{"formula": "monoclinic AlIn2P2Sb", "sg": "Cm", "xc": "PET-OMat-S (machine-learned potential)", "formation energy [eV/atom]": -0.25}
{"formula": "orthorhombic Ga6NP5", "sg": "Pmm2", "xc": "PET-OMat-S (machine-learned potential)", "formation energy [eV/atom]": -0.35}